{"formula": "clean Si(111)-2×2 with adatoms", "case": "band of the antisymmetric Ge-H stretch of GeH3 bonded to Si (2 modes per cell) at the reacting site after the step GeH4(g) → GeH3* + H* (at an adatom and the nearest rest atom (bare Si and bare Si)), 1.5 nm² cell", "xc": "GGA-PBEsol", "remark": "not checked against measurements; the product may have lower forms; rough, from few k-points", "IIR per cell (in-plane, x + y) [km/mol]": 200}
{"formula": "α-cristobalite SiO2(101) with 4.9 single silanols per nm²", "case": "band of the bend of OH bonded to Si (mixed with the Si-O stretch of OH bonded to Si; the lower in wavenumber of 2 such; 3 modes per cell) at the reacting site before the step O-H* + Si(nPr)Cl3 → O-SiCl3* + C3H8, 1.6 nm² cell", "xc": "rev-vdW-DF2", "remark": "not checked against measurements", "IR band intensity per simulation cell (electric field along the surface normal) [km/mol]": 190}